Computed values

formula	case	theory	remark	energy relative to the ferromagnetic start [meV per V atom]
cubic perovskite O3SrV	non-spin-polarized	RPBE	doubtful: it includes the strain energy of another functional's geometry	18.23